A P_S center (site 2 of 4) in SnPtS₄ (P3m1, trigonal) (1 of 16 replaced) was studied in DFT-r2SCAN, where its net spin magnetic moment per cell equals 0.938 μ_B and its maximum spin magnetic moment on a single atom equals 0.187 μ_B.
Ru substituting for Mo in CuMoO4-III (P-1) (1 in 4) was studied in DFT-r2SCAN (remark: not the ground state; doubtful), where its net spin magnetic moment per cell equals 2 μ_B and its maximum spin magnetic moment on a single atom equals 0.870 μ_B.
Within DFT-r2SCAN, a neutral Y vacancy in La2YLuO6 (P21/c) (40-atom cell) is found to have a net spin magnetic moment per cell of 3 μ_B and a maximum spin magnetic moment on a single atom of 0.390 μ_B.
A Ti_Ca center (site 1 of 3) in Ca₆Si₂O (P2₁/c, monoclinic) (1 of 24 replaced) was studied in DFT-PBEsol (remark: doubtful: the moment doesn't fit the electron count, so bands are partly filled on this k-mesh), where its net spin magnetic moment per cell equals 1.771 μ_B and its maximum spin magnetic moment on a single atom equals 0.830 μ_B.
Within rMS-RPBEl, a Rh_Cu center in MgCu₂SiS₄ (Pmn2₁, orthorhombic) (1 of 8 replaced) is found to have a net spin magnetic moment per cell of 2 μ_B and a maximum spin magnetic moment on a single atom of 1.222 μ_B.
An Au_Ga center in α-AgGaO₂ (R-3m, rhombohedral) (1 of 7 replaced) was studied in MS1, where its net spin magnetic moment per cell equals 2 μ_B and its maximum spin magnetic moment on a single atom equals 0.812 μ_B.
A Bi_Mn center in MgMnHfSe₄ (Imma, orthorhombic) (1 of 4 replaced) was studied in r²SCAN+rVV10 (remark: doubtful: the moment doesn't fit the electron count, so bands are partly filled on this k-mesh), where its net spin magnetic moment per cell equals 5.335 μ_B and its maximum spin magnetic moment on a single atom equals 4.514 μ_B.
Within revTPSS, a neutral Va_O center (next to 2 Nb) in TaNbO₅ (Pm, monoclinic) (periodic cell with 28 atoms) (remark: doubtful: the moment doesn't fit the electron count, so bands are partly filled on this k-mesh) is found to have a net spin magnetic moment per cell of 1.063 μ_B and a maximum spin magnetic moment on a single atom of 0.376 μ_B.
An Al_Mo center in a sheet of MoTe₂ (11.1% Al-doped) was studied in DFT (LDA) (remark: doubtful: the moment doesn't fit the electron count, so bands are partly filled on this k-mesh), where its net spin magnetic moment per cell equals 2.058 μ_B and its maximum spin magnetic moment on a single atom equals 0.220 μ_B.
Within DD-r²SCANH, an As_Si center (site 2 of 5) in GeSi₅ (P-6m2, hexagonal) (1 of 40 replaced) (remark: doubtful) is found to have a net spin magnetic moment per cell of 0.500 μ_B and a maximum spin magnetic moment on a single atom of 0.006 μ_B.
Within PBEsol+SOC, Cu substituting for Zn (site 2 of 2) in MgZn7O8 (I-4m2) (1 in 14) is found to have a net spin magnetic moment per cell of 0.992 μ_B, a maximum spin magnetic moment on a single atom of 0.541 μ_B and a maximum absolute local orbital moment of 0.145 μ_B.
H substituting for O in CaZrTeO6 (P312) (1 in 18) was studied in AM05, where its net spin magnetic moment per cell equals 0.997 μ_B and its maximum spin magnetic moment on a single atom equals 0.189 μ_B.
Within HISS, a Sb_V center in α-Sr₂VO₄ (1 of 5 replaced) is found to have a net spin magnetic moment per cell of 5 μ_B and a maximum spin magnetic moment on a single atom of 1.052 μ_B.
A neutral Va_H center in Li₂SrAsH (Cmcm, orthorhombic) (periodic cell with 40 atoms) was studied in PBEsol+D3(BJ), where its net spin magnetic moment per cell equals 1 μ_B and its maximum spin magnetic moment on a single atom equals 0.025 μ_B.
Within DFT-r2SCAN, a Bi_Ti center (site 1 of 2) in La₂Ti₂SiO₉ (C2/m, monoclinic) (1 of 4 replaced) (remark: doubtful) is found to have a net spin magnetic moment per cell of 0.500 μ_B and a maximum spin magnetic moment on a single atom of 0.097 μ_B.
Within DFT-PBEsol, a Re_Fe center (next to 8 Fe) in Fe₃Al (Fm-3m, cubic) (1 of 24 replaced) (remark: doubtful) is found to have a net spin magnetic moment per cell of 37.82 μ_B.
Within DFT-r2SCAN, Sb substituting for Pt in a sheet of HfSnPtS6 (1 in 4) (remark: doubtful) is found to have a net spin magnetic moment per cell of 0.500 μ_B and a maximum spin magnetic moment on a single atom of 0.076 μ_B.
Mg substituting for Nb in Ba3SrNb2O9 (P-3m1) (1 in 4) was studied in PBE0, where its net spin magnetic moment per cell equals 3 μ_B and its maximum spin magnetic moment on a single atom equals 0.851 μ_B.
In substituting for Ga in VGaO3 (P63/mmc) (1 in 8) was studied in r²SCAN+rVV10, where its net spin magnetic moment per cell equals 16 μ_B and its maximum spin magnetic moment on a single atom equals 1.725 μ_B.
Within DFT-PBEsol, Fe substituting for Se (site 1 of 2) in ε-InSe (P-6m2) (25% Fe) (remark: doubtful: the moment doesn't fit the electron count, so bands are partly filled on this k-mesh) is found to have a net spin magnetic moment per cell of 2.506 μ_B and a maximum spin magnetic moment on a single atom of 2.653 μ_B.
Within DFT-PBEsol, a neutral Liᵢ center in Ca₆PtO₈ (Fm-3m, cubic) (periodic cell with 30 atoms) (remark: doubtful) is found to have a net spin magnetic moment per cell of 1 μ_B and a maximum spin magnetic moment on a single atom of 0.496 μ_B.
A Ge_Ga center in Ga₂TaSbO₈ (Cmmm, orthorhombic) (1 of 8 replaced) was studied in r²SCAN+D3(BJ)-ATM (remark: doubtful: the moment doesn't fit the electron count, so bands are partly filled on this k-mesh), where its net spin magnetic moment per cell equals 0.554 μ_B and its maximum spin magnetic moment on a single atom equals 0.077 μ_B.
Within DFT (LDA), a neutral Va_Al center (site 2 of 2) in In₂AlN₃ (P3m1, trigonal) (periodic cell with 36 atoms) (remark: doubtful: the moment doesn't fit the electron count, so bands are partly filled on this k-mesh) is found to have a net spin magnetic moment per cell of 1.973 μ_B and a maximum spin magnetic moment on a single atom of 0.704 μ_B.
A neutral Va_V center in KAg₂VO₄ (I-42m, tetragonal) (periodic cell with 32 atoms) was studied in r²SCAN+rVV10 (remark: doubtful: the moment doesn't fit the electron count, so bands are partly filled on this k-mesh), where its net spin magnetic moment per cell equals 3.889 μ_B and its maximum spin magnetic moment on a single atom equals 0.696 μ_B.
A neutral Va_K center (20-fold site) in K₃YbV₂O₈ (P-3m1, trigonal) (periodic cell with 28 atoms) was studied in optB86b-vdW+U+SOC (remark: 4f levels left out; 4f moments left out), where its net spin magnetic moment per cell equals 1.001 μ_B, its maximum spin magnetic moment on a single atom equals 0.142 μ_B and its maximum absolute local orbital moment equals 0.002 μ_B.
Within DFT-r2SCAN, a Te_Cl center in Tl₂ReCl₆ (Fm-3m, cubic) (1 of 24 replaced) (remark: not the ground state) is found to have a net spin magnetic moment per cell of 11 μ_B and a maximum spin magnetic moment on a single atom of 2.014 μ_B.
A N_O center in Hg₅O₄Cl₂ (Ibam, orthorhombic) (1 of 16 replaced) was studied in DFT (LDA), where its net spin magnetic moment per cell equals 1 μ_B and its maximum spin magnetic moment on a single atom equals 0.865 μ_B.
A F_O center (site 2 of 4) in JBW-type SiO₂ (1 of 24 replaced) was studied in r²SCAN+D4, where its net spin magnetic moment per cell equals 1 μ_B.
A K_Sr center in Sr₆TiO₈ (Fm-3m, cubic) (1 of 12 replaced) was studied in DFT-HSE06 (remark: doubtful), where its net spin magnetic moment per cell equals 1 μ_B.
A Co_Cu center in CuInSiTe₄ (I-4, tetragonal) (1 of 5 replaced) was studied in DFT-PBEsol, where its net spin magnetic moment per cell equals 2 μ_B and its maximum spin magnetic moment on a single atom equals 1.493 μ_B.
Within DFT-PBEsol, a neutral Va_In center in In₂STe₂ (Fdd2, orthorhombic) (periodic cell with 30 atoms) is found to have a net spin magnetic moment per cell of 1 μ_B and a maximum spin magnetic moment on a single atom of 0.286 μ_B.
A neutral Cl vacancy in AlCl3 (R-3) (32-atom cell) was studied in r²SCAN+D3(BJ), where its net spin magnetic moment per cell equals 1 μ_B and its maximum spin magnetic moment on a single atom equals 0.117 μ_B.